perovskite TiCaO₃ [Pnma] by DFT-PBEsol -> bulk modulus 186 GPa [experiment: bulk modulus = 171 GPa (GdFeO3-type perovskite, isothermal, from high-pressure compression)]
CoFeAs [F4̄3m] by DFT-r2SCAN -> bulk modulus 167 GPa
MgBi₂S₄ [Pnma] by DFT-r2SCAN -> bulk modulus 40 GPa
Pd₁₂Cu₄S₇ [I4̄3m] by DFT-r2SCAN -> bulk modulus 117 GPa
Li2HgCl4 [Fd-3m] by r2SCAN+rVV10 -> bulk modulus 36 GPa
Nd₃CsTe₄ [P6₃/mmc] by r2SCAN+rVV10 -> bulk modulus 42 GPa
CuMo₇Ti₂Ge₅C₆ [P31m] by DFT-r2SCAN -> bulk modulus 189 GPa
ScSb₄Te₂ [R3̄m] by r2SCAN+D4 -> bulk modulus 37 GPa
V₂K₃AsO₈ [P1] by DFT-r2SCAN -> bulk modulus 28 GPa
Hf₄Tl₂N₃ [R3̄m] by DFT-r2SCAN -> bulk modulus 146 GPa
NiTiB₂O₆ [R3̄] by r2SCAN+U -> bulk modulus 181 GPa
Ni₅Ta [F4̄3m] by DFT-r2SCAN -> bulk modulus 244 GPa
paraelectric Al₂BaO₄ by r2SCAN+rVV10 -> bulk modulus 97 GPa
MgCd2Zn2Se5 [I-4m2] by r2SCAN+rVV10 -> bulk modulus 58 GPa
SrMn₄P₆O₂₄ [R3̄] by r2SCAN+U -> bulk modulus 88 GPa
Ba3MoO6 [P21/c] by DFT-r2SCAN -> bulk modulus 103 GPa
RuBaO₄ [P2₁/c] by DFT-r2SCAN -> bulk modulus 49 GPa
BiReO5 [P-1] by r2SCAN+rVV10 -> bulk modulus 35 GPa
Ta₇Ba₂O₈NS [P4/nmm] by DFT-r2SCAN -> bulk modulus 162 GPa
YLaSrO₄ [Pnma] by DFT-r2SCAN -> bulk modulus 106 GPa
ScBaKPoO₆ [F4̄3m] by DFT-r2SCAN -> bulk modulus 133 GPa
Li₃RbCs₃Te₃ [P4/nmm] by r2SCAN+rVV10 -> bulk modulus 11 GPa
Ni3Pd [P4/mmm] by DFT-r2SCAN -> bulk modulus 207 GPa
Ga₄InAs₅ [P2₁] by r2SCAN+rVV10 -> bulk modulus 71 GPa